DFT results

Formula & Symmetry & experiment & Theory & Calculated lowest direct band-gap energy E$_{dir}$ [eV] \\
\hline
AgAlSe$_{2}$ & P3m1, #156 & AgAlSe2 (chalcopyrite, I-42d): band gap 2.55 eV & DD-r2SCANH & 2.136 \\